compound  space group  system  functional  result  expt.
LiAuAs2I8  P-1  -  HSE06 hybrid DFT  theoretical direct band gap 2.29 eV  -
tetragonal Ag<sub>2</sub>PbBr<sub>4</sub>  I4/mmm  compare: mixture  PBEsol against the same mixture  PBEsol energy relative to the mixture of competing phases 44 meV atom⁻¹  -
tetragonal LaCd<sub>2</sub>Sn  P4/mmm  -  a learned potential, which relaxed it where DFT didn't  average atomic volume at the MLIP-relaxed geometry 25.67 Å³ per atom; formation energy (MLIP relaxation, no DFT) -0.502 eV per atom; energy above hull after MLIP-only relaxation 48 meV atom⁻¹  -
tetragonal NaAcO<sub>2</sub>  I4<sub>1</sub>/amd  -  r2SCAN meta-GGA  static k value 15  -
orthorhombic gold(III) oxide (Au<sub>2</sub>O<sub>3</sub>)  Fdd2  -  r2SCAN meta-GGA  ρ<sub>calc</sub> 11.08 g/cc; ΔE vs. competing phases -46 meV atom⁻¹; E<sub>coh</sub> per atom 3.22 eV per atom  density 11.33 g/cm³
Nb2PtSe6  C2/m  -  anisotropic Eliashberg theory in r2SCAN  superconducting transition temperature from anisotropic Eliashberg theory with the r2SCAN functional 2.1 K  -
Fe6CN2  C2/m  -  r2SCAN meta-GGA  RMS Fermi velocity v<sub>F</sub>,rms 2.26 10⁵ m/s; majority-minus-minority spin difference in the squared Drude plasma frequency Δ(ω_p²) -0.8 eV²  -
triclinic Zn<sub>3</sub>Al<sub>2</sub>Sb<sub>2</sub>Te<sub>3</sub>  P1  wavelength: 10600  crystal optics for second-harmonic generation (r2SCAN+rVV10's bands, shifted to HSE06's gap)  Δn at 10600 nm 0.042; min. phase-matched λ<sub>2ω</sub> 1401 nm  -
orthorhombic Mn<sub>8</sub>Al<sub>3</sub>B<sub>6</sub>  Cmmm  -  r2SCAN meta-GGA  formation energy -0.4 eV per atom  -
hexagonal SrPtSb  P-6m2  -  r2SCAN+rVV10  formation energy -1.1 eV per atom  -
orthorhombic Ca<sub>2</sub>SnS<sub>4</sub>  Cmmm  -  r2SCAN+rVV10  formation energy -1.6 eV per atom  -
orthorhombic Pr<sub>2</sub>Pt<sub>8</sub>B  Amm2  -  r2SCAN+rVV10  ρ<sub>calc</sub> 15.94 g/cc; ΔE vs. competing phases -6 meV atom⁻¹; total DOS at the Fermi energy 0.36 per eV per atom  -
YB3O6  Ibam  -  r2SCAN meta-GGA  ρ<sub>calc</sub> 3.69 g/cc; ΔE vs. competing phases 0 meV atom⁻¹; E<sub>coh</sub> per atom 6.94 eV per atom  -
triclinic PbHg<sub>2</sub>I<sub>6</sub>  P1  -  optB86b-vdW  mean atomic volume 41 Å³ per atom  -
tetragonal MgPtSn  P4<sub>2</sub>/mmc  -  r2SCAN meta-GGA  mean atomic volume 21 Å³ per atom  -
tetragonal RbNa<sub>2</sub>HF<sub>2</sub>  I-4m2  -  r2SCAN meta-GGA  ρ<sub>calc</sub> 2.76 g/cc; ΔE vs. competing phases 69 meV atom⁻¹; E<sub>coh</sub> per atom 3.15 eV per atom  -
monoclinic BaGeP<sub>2</sub>S<sub>6</sub>  Pc  -  HSE06 hybrid DFT  theoretical energy band gap 3.5 eV  -
rhombohedral Ba<sub>4</sub>N<sub>2</sub>HI  R-3m  -  r2SCAN+rVV10  mean atomic volume 27 Å³ per atom  -
tetragonal LaTc<sub>2</sub>P<sub>2</sub>  I4/mmm  -  r2SCAN meta-GGA  minimum plasma energy ħω_p over all directions 3.59 eV; largest principal plasma frequency 5.05 eV; RMS Fermi velocity v<sub>F</sub>,rms 5.05 10⁵ m/s; ρλ figure of merit 15.2 10⁻¹⁶ Ω m²; (ρλ)_min (best transport axis) 11.0 10⁻¹⁶ Ω m²; ρλ along the worst axis 18.8 10⁻¹⁶ Ω m²  -
trigonal Li<sub>2</sub>BiSe<sub>2</sub>Br  P-3m1  -  a learned potential, which relaxed it where DFT didn't  average atomic volume at the MLIP-relaxed geometry 22.54 Å³ per atom; formation energy (MLIP relaxation, no DFT) -1.078 eV per atom; energy above hull after MLIP-only relaxation 19 meV atom⁻¹  -
alpha-zirconium nitride iodide  Pmmn  -  HSE06 hybrid DFT  theoretical direct band gap 2.19 eV; theoretical band gap in the presence of spin-orbit coupling 2.02 eV  -
orthorhombic K<sub>2</sub>AgNbO<sub>4</sub>  Amm2  -  r2SCAN meta-GGA  r2SCAN-calculated ε<sub>inf</sub> 4.48  -
orthorhombic TiSnO<sub>4</sub>  Cmm2  window: 120 400  r2SCAN meta-GGA  Raman shift of the strongest line from 120 to 400 cm⁻¹ 139 cm^-1; Raman scattering efficiency of the strongest peak in the 120–400 cm⁻¹ range 1636.3 10⁻⁹ per cm and steradian; Raman efficiency summed over all non-longitudinal modes between 120 and 400 cm⁻¹ 2714.5 10⁻⁹ per cm and steradian; area fraction of the most intense Raman band in the 120–400 cm⁻¹ range among all bands above 50 cm⁻¹ (excluding longitudinal modes) 53 %; highest zone-centre vibrational wavenumber excluding the longitudinal-optical (LO) shift 792 cm^-1  -
tetragonal YBiTe  P4/nmm  -  optB86b-vdW  net magnetization 0.0 μB per atom  -
Hg2ZrF6  R3  -  G0W0 from r2SCAN (with r2SCAN's spin-orbit coupling added)  theoretical spin-orbit-corrected G0W0 minimum direct gap 4.54 eV; theoretical ΔE<sub>g</sub> (direct minus fundamental, SOC-corrected G0W0) 0.00 eV  -
Pb2InTaO6  R3  -  r2SCAN meta-GGA  ρ<sub>calc</sub> 9.65 g/cc; ΔE vs. competing phases 33 meV atom⁻¹; E<sub>coh</sub> per atom 5.38 eV per atom  -
rhombohedral Li<sub>2</sub>TiWO<sub>6</sub>  R3  -  DFT (PBEsol)  ρ<sub>calc</sub> 5.69 g/cc  -
tetragonal CaPd<sub>2</sub>CuH  P4/mmm  -  DFT (PBE)  ρ<sub>calc</sub> 7.54 g/cc; ΔE vs. competing phases 159 meV atom⁻¹; E<sub>coh</sub> per atom 3.34 eV per atom; total DOS at the Fermi energy 0.20 per eV per atom  -
monoclinic SbBO<sub>3</sub>  Pc  -  rev-vdW-DF2  formation energy -1.9 eV per atom  -
SrPdPtH3  I4mm  -  r2SCAN meta-GGA  r2SCAN electron-phonon resistivity at 300 K in the lowest-resistivity direction 31.94 uOhm cm; ρ<sub>max</sub>/ρ<sub>min</sub> over crystal directions in r2SCAN 3.24; phonon-limited resistivity at 77 K from the Ziman formula (r2SCAN) 7.25 uOhm cm; phonon-limited temperature coefficient of resistivity α (r2SCAN, 300 K) 0.452 % per K; Drude relaxation time at 300 K (r2SCAN) 6.8 fs; intraband plasma energy at the r2SCAN level 4.15 eV  -
rhombohedral Pd<sub>7</sub>Be  R3  -  r2SCAN meta-GGA  mean atomic volume 14 Å³ per atom  -
glaserite-type K<sub>3</sub>NaCr<sub>2</sub>O<sub>8</sub>  -  -  r2SCAN meta-GGA  ρ<sub>calc</sub> 2.82 g/cc; ΔE vs. competing phases -9 meV atom⁻¹; E<sub>coh</sub> per atom 4.52 eV per atom  density 2.767 g/cm³ (hexagonal)